1. Si(110), with one H on each top Si atom, etch step H2O2(g) → H2O (near the surface, with no covalent bond to it) + O (on the site's own Si and its neighbour Si), with the surface's Si-Si (the named bond) parted (the first reaction of H2O2 near the Si-Si chain bond of (*Si)(*SiH)SiF2; once the site has reacted with 1 HF), 1.25 nm² cell: rev-vdW-DF2//r2SCAN+rVV10 (remark: r2SCAN+rVV10 missed its lab check on barriers; another bond may react more easily) barrier height ΔE‡ above the adsorbed pre-reaction complex 0.21 eV, TS energy relative to isolated reactants -0.10 eV, backward barrier 5.12 eV
2. clean Ge-terminated Si(001)-(2×1), reaction GeH4(g) → GeH3* + H* (dissociative adsorption) at the two atoms of one dimer (bare Ge and bare Ge), slab model with a 2.36 nm² lateral cell: HSE06-D3(BJ)//r2SCAN+rVV10 (remark: r2SCAN+rVV10 missed its lab check on barriers) ΔE‡ (from the adsorbed state) 0.67 eV, E_TS relative to separated reactants 0.21 eV, reverse activation barrier E_a(rev) 2.02 eV, ΔE‡_overall, largest rise from any state to a subsequent one 0.67 eV
3. α-cristobalite SiO2(101) with 4.9 single Si-OH groups per nm², reaction O-WF5* + AlEt3 → O-WEtF4* + AlEt2F (ligand swap with a co-reactant; following O-H* + WF6 → O-WF5* + HF; the grafted W is bonded to one O of the surface), slab model with a 1.63 nm² lateral cell: r2SCAN+rVV10 (remark: not checked against measurements; the saddle covers only part of the step) ΔE‡ (from the adsorbed state) 0.46 eV, E_TS relative to separated reactants -0.82 eV, reverse barrier from the adsorbed products 1.33 eV, ΔE‡_overall, largest rise from any state to a subsequent one, desorption step included 1.65 eV